DFT results

Crystal & Symmetry & System & Theory & Atomic volume [A^3/atom] \\
\hline
BaIr$_{2}$O$_{6}$ & P-31m & - & r2SCAN & 15.2 \\
BaZn$_{3}$O$_{4}$ & Cmmm & - & PBEsol & 15.3 \\
WMoGa & I4mm & - & r2SCAN & 15.3 \\
Nb2RuAl3 & R-3m & - & N12 & 15.2 \\
LaAu$_{2}$Zn$_{2}$ & I4/mmm & uniaxially strained by +0.5% along [001] & r2SCAN & 20.9 \\
ZnTiF$_{6}$ (zinc fluorotitanate) & Fm-3m & (001) biaxial strain, ε = +1.5% & PET-MAD-S 1.6 (machine-learned potential) & 14.9 \\
HfTi$_{2}$Zn & P4/mmm & - & HSE06 & 17.4 \\
YPdZn & Cmcm & - & PBEsol & 18.9 \\
PdZnAs & F-43m & - & PBEsol & 17.1 \\
Co2PtAl3 & P4/mmm & - & r2SCAN & 12.3 \\
SrNiTeO$_{6}$ & P312 & - & r2SCAN & 13.2 \\
Sb$_{2}$GaN$_{2}$As & P3m1 & - & r2SCAN & 18.9 \\